Compound; Case; Functional; Remark; A_iso(⁵³Cr) [MHz]; ⁵³Cr dipolar hyperfine coupling A_dip (A∥ = A_iso + 2A_dip) [MHz]
sinoite (Si2N2O); Cr on the Si site, charge -2, spin 2, about C1 symmetry, nucleus: Cr with 1 O at 1.90 Å and 3 N at 1.97 to 2.10 Å, part of the defect and with the most spin; HSE; "transition-metal guests' couplings missed their lab check; the orbital term is left out, and may be large"; 24.5; -4.93